Simulation summary

formula  space group  system  method  remark  result
Zn₃MgSe₄  P-43m, No. 215  Ga_Zn, an ordered alloy  DD-RSH-CAM  a lower state may be missing; a further charge may be stable; this method missed its lab check  highest stable charge q 1 e; lowest value of q among the stable charge states -1 e
galena (PbS)  Fm-3m  Ru on Pb's site  hybrid DFT (HSE06)  this method missed its lab check  highest stable charge q 1 e; lowest value of q among the stable charge states 0.00 e
AlGa₇As₈  F-43m, No. 216  Pt_Ga, an ordered alloy, on the 4a site with 4 As neighbours at a mean 2.46 Å  DD-RSH-CAM  -  highest stable charge q 1 e; lowest value of q among the stable charge states -2 e
Al₂SbAs  P-4m2, No. 115  Ca_Al, an ordered alloy  DD-RSH-CAM  a lower state may be missing; a further charge may be stable; this method missed its lab check  highest stable charge q 1 e; lowest value of q among the stable charge states -1 e
monoclinic As₂Se₃  -  Ge_Se, on the 4e site with 2 As neighbours at a mean 2.43 Å  DD-RSH-CAM  a charge may not be stable; a further charge may be stable  highest stable charge q 4 e
Al₇GaN₈  Cm, No. 8  Mgᵢ, an ordered alloy  r2SCAN with HSE06 band edges  a lower state may be missing; the carriers may be the host's own; a further charge may be stable  highest stable charge q 2 e; lowest value of q among the stable charge states 0.00 e
Al₇ScN₈  Cm, No. 8  Mn_Al, an ordered alloy, on the 2a site with 4 N neighbours at a mean 1.91 Å  r2SCAN with HSE06 band edges  a further charge may be stable; this method missed its lab check  highest stable charge q 2 e; lowest value of q among the stable charge states -1 e
Al8SbAs7  F-43m  interstitial Li, an ordered alloy  r2SCAN with HSE06 band edges  a lower state may be missing  highest stable charge q 1 e; lowest value of q among the stable charge states 0.00 e